DFT results

We ran DFT-r2SCAN on LuNi₂Cu₂Al (Cmmm) and found that its ρph(300 K) along the best-conducting direction (r2SCAN) is 7.52 μΩ cm, its maximum-to-minimum directional resistivity ratio from the r²SCAN functional is 1.76, its phonon-limited resistivity at 77 K from the Ziman formula (r2SCAN) is 1.60 μΩ cm, its phonon-limited (1/ρ)(dρ/dT) at T = 300 K from r2SCAN is 0.365 % per K, its Drude relaxation time at 300 K (r2SCAN) is 16.4 fs and its ħω_p (r²SCAN) is 5.40 eV.

We ran ensemble Monte Carlo (on r2SCAN's valleys corrected by HSE06) on Li₂PbTeO₆ (R3) (bands: hse06, direction: fastest, kelvin: 300, field: 100, length: 50) and found that its maximum of the electron velocity–field curve is 1.92 10⁷ cm/s, its E-field to attain 90% of max. electron velocity is 380 kV/cm, its v_drift (electrons, F = 100 kV/cm) is 0.86 10⁷ cm/s, its average electron energy at 100 kV/cm is 0.054 eV, its electron ⟨v⟩ over the first 50 nm travelled at F = 100 kV/cm is 0.82 10⁷ cm/s and its electron mobility parallel to the electric field (Monte Carlo) is 130 cm2/V·s.

We ran r2SCAN+rVV10 on ZnBeTe₂ (Pna2₁) and found that its mean atomic volume is 25.1 Å3/atom.

When NaLi₂In₃Se₃S₃ (P31m) is calculated with r2SCAN+rVV10, the net magnetic moment μ is 0.00 μB/atom.

When ordered Ge₀.₈₇₅Si₀.₁₂₅ (Pm) is calculated with DFT-r2SCAN, the heat of formation is 0.04 eV/atom.

When WO₂ (P4₂/mnm) is calculated with r2SCAN+U, the mass per unit volume is 10.23 g/cm³, the signed distance to the hull of all other phases (positive above) is -7 meV/atom and the DOS at EF is 0.05 per eV per atom. When WO2 (monoclinic, P21/c) is measured, the density is 10.8 g/cm³ (298 K).

When W₇Te₆S₈ (P6̄) is calculated with HSE06+D3, the net magnetic moment μ is 0.00 μB/atom.

When 6H-GaP (P63mc) is calculated with TASK, the calculated offset of the lowest direct gap above the band gap from the TASK meta-GGA is 0.16 eV.

When Sn17Ge2 (P1) is calculated with DFT-r2SCAN, the mean atomic volume is 33.8 Å3/atom.

We ran r2SCAN+rVV10 on Cd₂AuInTe₄ (Pmn2₁) and found that its shear elastic modulus is 14 GPa and its Young's modulus E is 39 GPa.

When Ta₃W₂Sb (Pmm2) is calculated with r2SCAN, intrinsic part, bands filled at 300 K, the intrinsic spin Hall conductivity calculated with r²SCAN is -1433 ħ/e S/cm and the σSH (r2SCAN, spin ∥ spin current) is 166 ħ/e S/cm.

We ran DFT-r2SCAN on a Bi₁₂SiO₂₀(130) slab (I4̄) and found that its γ_surf is 0.39 J/m².